Calculations on SiIn (space group Fm-3m) with PW91 (remark: doubtful: it includes the strain energy of another functional's geometry) yield a relative total energy (I-4m2 phase taken as zero) of -1.59 meV atom⁻¹.

Calculations on zincblende Si0.5Ge0.5 (space group F-43m) with revPBE (remark: doubtful: it includes the strain energy of another functional's geometry) yield a relative total energy (I-4m2 phase taken as zero) of -339.1 meV atom⁻¹.

With GFN1-xTB (tight binding), we obtain for zincblende Sn0.5Ge0.5 a relative total energy (I-4m2 phase taken as zero) of 135.0 meV atom⁻¹.

With GGA-PBE, we obtain for SiGa (space group F-43m) (remark: doubtful: it includes the strain energy of another functional's geometry) a relative total energy (I-4m2 phase taken as zero) of 42.52 meV atom⁻¹.

Calculations on stishovite (silicon dioxide) with MACE-MPA-0 (machine-learned potential) yield a relative total energy (I-4m2 phase taken as zero) of 178.0 meV atom⁻¹.

With GGA-PBE, we obtain for PbSi (space group Pm-3m) (remark: doubtful) a relative total energy (I-4m2 phase taken as zero) of 22.49 meV atom⁻¹.

With r²SCAN, we obtain for SnSi2 (space group I4/mmm) (remark: doubtful: it includes the strain energy of another functional's geometry) a relative total energy (I-4m2 phase taken as zero) of 430.7 meV atom⁻¹.

With GGA-PBE, we obtain for PbGa (space group Pm-3m) (remark: doubtful) a relative total energy (I-4m2 phase taken as zero) of -95.20 meV atom⁻¹.

Calculations on GeSb2Se4 (space group R-3m) with r²SCAN (remark: doubtful: it includes the strain energy of another functional's geometry) yield a relative total energy (I-4m2 phase taken as zero) of 157.7 meV atom⁻¹.

Calculations on HfZrO4 (space group I41/a) with LDA yield a relative total energy (I-4m2 phase taken as zero) of -48.28 meV atom⁻¹.